{"formula": "AsC2GaV4", "sg": "P-6m2", "xc": "DFT-r2SCAN", "bulk modulus [GPa]": 197}
{"formula": "AlBa2S4", "sg": "P21/m", "xc": "r2SCAN+rVV10", "bulk modulus [GPa]": 37}
{"formula": "Ca2In2S5", "sg": "P-3m1", "xc": "r2SCAN+rVV10", "bulk modulus [GPa]": 43}
{"formula": "Al7Zn3", "sg": "C2/m", "xc": "DFT-r2SCAN", "bulk modulus [GPa]": 90}
{"formula": "C2TbW", "sg": "Pnma", "xc": "DFT-r2SCAN", "bulk modulus [GPa]": 218}
{"formula": "MgNiPt2Ti2Zn2", "sg": "P-4m2", "xc": "DFT-r2SCAN", "bulk modulus [GPa]": 157}
{"formula": "Sc2Cu", "sg": "Pnma", "xc": "DFT-r2SCAN", "bulk modulus [GPa]": 78}
{"formula": "BaPb3-type yttrium trialuminide", "xc": "DFT-r2SCAN", "bulk modulus [GPa]": 76}